Relaxed structures from a DFT study of the reaction Co(CO)3(NO)* → Co(CO)2(NO)* + CO* on Al/Co-terminated CoAl(110) precovered with 14.3 Al per nm²

They can include metastable forms and reference structures, such as a clean host or a free molecule. Learned potentials proposed many of the starting structures, and made any amorphous part.

A slab (Al45Co32), relaxed in rev-vdW-DF2 with the first 32 atoms held:
77
Lattice="9.8332 0 0 -3.2777 9.2708 0 0 0 25" pbc="T T F"
Al 0 0 6
Co 2.458 0 6
Al 4.917 0 6
Co 7.375 0 6
Co -0.819 2.318 6
Al 1.639 2.318 6
Co 4.097 2.318 6
Al 6.555 2.318 6
Al -1.639 4.635 6
Co 0.819 4.635 6
Al 3.278 4.635 6
Co 5.736 4.635 6
Co -2.458 6.953 6
Al 0 6.953 6
Co 2.458 6.953 6
Al 4.917 6.953 6
Co 0.819 1.159 8.007
Al 3.278 1.159 8.007
Co 5.736 1.159 8.007
Al 8.194 1.159 8.007
Al 0 3.477 8.007
Co 2.458 3.477 8.007
Al 4.917 3.477 8.007
Co 7.375 3.477 8.007
Co -0.819 5.794 8.007
Al 1.639 5.794 8.007
Co 4.097 5.794 8.007
Al 6.555 5.794 8.007
Al -1.639 8.112 8.007
Co 0.819 8.112 8.007
Al 3.278 8.112 8.007
Co 5.736 8.112 8.007
Al 0.006 0 10.014
Co 2.459 -0.001 10.009
Co -0.817 2.319 10.007
Al 1.638 2.314 10.014
Co 4.099 2.317 10.008
Al 6.56 2.322 10.016
Co 0.818 4.637 10.003
Al 3.283 4.639 10.018
Co 5.739 4.636 10.014
Al 8.191 4.635 10.018
Al 4.92 6.948 10.018
Co -2.456 6.953 10.01
Al 0 6.957 10.013
Co 2.462 6.952 10.007
Al 1.638 9.266 10.012
Co 4.103 9.268 10.001
Co 5.75 1.145 12.013
Al 3.282 1.162 12.024
Al 8.208 1.158 12.01
Al -0.014 3.482 12.016
Co 2.445 3.482 12.023
Al 4.911 3.465 12.021
Co -0.815 5.798 12.038
Al 1.636 5.804 12.009
Al 6.569 5.812 12.037
Al -1.645 8.101 12.038
Al 3.29 8.099 12.015
Co 5.74 8.117 12.039
Co 0.834 1.147 12.053
Co 7.362 3.493 12.072
Co 4.119 5.785 12.071
Co 0.807 8.117 12.051
Al 6.65 2.147 14.022
Al 1.531 2.461 14.02
Al 3.084 4.675 14.027
Al 1.805 9.227 14.013
Al -1.543 4.689 14.066
Al 0.018 6.859 14.058
Al 4.935 7.063 14.067
Al 6.457 9.26 14.06
Al 2.47 0.02 14.636
Al 5.715 4.604 14.576
Al 4.091 2.319 14.734
Al 9.001 2.344 15.04
Al 2.48 6.96 15.029
